First-principles data

Task: estimate the r²SCAN result for Al₃Pd₂Eu (P6/mmm).
Answer: states at the Fermi level 0.73 per eV per atom

Q: What does r²SCAN+U+rVV10 give for molybdenum pentafluoride (C2/m)?
A: The elastic constant (C46) is 0.9 GPa.

Task: estimate the r²SCAN result for Mg5Pt6Ga (Immm).
Answer: states at Fermi level with spin-orbit coupling 0.20 per eV per atom

Task: estimate the r²SCAN result for Ga₂Zn₄Zr₃ (C2/m).
Answer: elastic constant (C11) 245 GPa, elastic constant (C12) 66.4 GPa, elastic constant (C13) 43.4 GPa, elastic constant (C22) 241 GPa, elastic constant (C23) 69.0 GPa and elastic constant (C33) 239 GPa